With rev-vdW-DF2, we obtain for solid Hf(C5H4Me)2Cl2 (molecular crystal, orthorhombic, sp. gr. Pnma, 4 f.u. per unit cell) (remark: this method missed its lab check on differences between like compounds; melting and decomposition are ignored; this method overstates metal-organics' vapor pressures, on average over tenfold; this functional's sublimation energies depend on the pseudopotentials) a decadic logarithm of the saturation pressure p_sat in Pa at 25 °C of -4.2, a decadic logarithm of the saturation pressure p_sat in Pa at 100 °C of 0.0, a decadic logarithm of the saturation pressure p_sat in Pa at 150 °C of 1.9, a decadic logarithm of the saturation pressure p_sat in Pa at 200 °C of 3.4 and a temperature for a sublimation pressure of 1 Torr of 431 K.

Calculations on solid Al(C4H11N)(Me)Cl2 (C4H11N has SMILES CC(C)(C)N) (molecular crystal, P212121, Z = 4 (primitive cell)) with r2SCAN-D4//rev-vdW-DF2 (remark: the same calculation in rev-vdW-DF2 missed its lab check on differences between like compounds; melting and decomposition are ignored; this method overstates metal-organics' vapor pressures, on average over tenfold) yield a decadic logarithm of the saturation pressure p_sat in Pa at 25 °C of -1.7, a decadic logarithm of the saturation pressure p_sat in Pa at 100 °C of 1.9, a decadic logarithm of the saturation pressure p_sat in Pa at 150 °C of 3.5, a decadic logarithm of the saturation pressure p_sat in Pa at 200 °C of 4.8 and a temperature for a sublimation pressure of 1 Torr of 380 K.

Calculations on solid Ni(C4H10O2PS2)2 (C4H10O2PS2 has SMILES CCOP(=S)([S-])OCC) (molecular crystal, space group P21/c, Z = 2 in the primitive cell) with PBE0-D4//rev-vdW-DF2 (remark: the same calculation in rev-vdW-DF2 missed its lab check on differences between like compounds; melting and decomposition are ignored; this method overstates metal-organics' vapor pressures, on average over tenfold; a very soft mode may overstate the entropy and pressure) yield a decadic logarithm of the saturation pressure p_sat in Pa at 25 °C of -5.1, a decadic logarithm of the saturation pressure p_sat in Pa at 125 °C of 1.3, a decadic logarithm of the saturation pressure p_sat in Pa at 175 °C of 3.3, a decadic logarithm of the saturation pressure p_sat in Pa at 225 °C of 5.0 and a temperature for a sublimation pressure of 1 Torr of 418 K.